Computed values

Cl on O's site in α-SnO [P4/nmm] was studied in r2SCAN+rVV10, where its distance from the Cl atom to its nearest neighbour, Sn (charge +1) equals 2.54 Å and its displacement of the Cl atom from the lattice site (charge +1) equals 0.73 Å.